DFT results

We ran r²SCAN+rVV10 on C26H36N4O8Zn (space group P-1, No. 2) and found that its electron mass (at 13° from b) is 9.8 m_e and its electron mass (at 8° from [10−1]) is 22 m_e.
When alpha-Y2NCl3 is calculated with r2SCAN, the electron mass (along a) is 0.95 m_e, the electron mass (along c) is 1.1 m_e and the electron mass (along b) is 2.5 m_e.
We ran r²SCAN+rVV10 on PtSe2F (space group P-1) and found that its electron mass (at 16° from [110]) is 0.19 m_e, its electron mass (at 18° from [1−10]) is 0.85 m_e and its electron mass (at 13° from the normal to the ab plane) is 1.2 m_e.
When CsV3O8 (space group P2_1/m, No. 11) is calculated with r2SCAN, the electron mass (along b) is 1.8 m_e and the electron mass (along a) is 2.4 m_e.
We ran r²SCAN+rVV10 on Ca4NBr5 (space group C2/m, No. 12) and found that its electron mass (along b) is 0.77 m_e, its electron mass (at 13° from a) is 0.95 m_e and its electron mass (at 13° from the normal to the ab plane) is 1.1 m_e.
When LiCdMoF6 (space group P-31c, No. 163) is calculated with r²SCAN+U, the electron mass (in the ab plane) is 0.61 m_e and the electron mass (along c) is 0.60 m_e.
We ran r2SCAN on YAgMo2O8 (space group C2/m) and found that its electron mass (at 17° from a) is 1.8 m_e, its electron mass (at 17° from the normal to the ab plane) is 2.1 m_e and its electron mass (along b) is 5.6 m_e.
We ran r2SCAN on RbCdGaF6 (space group Imma, No. 74) and found that its electron mass (along a) is 0.53 m_e, its electron mass (along c) is 0.59 m_e and its electron mass (along b) is 0.61 m_e.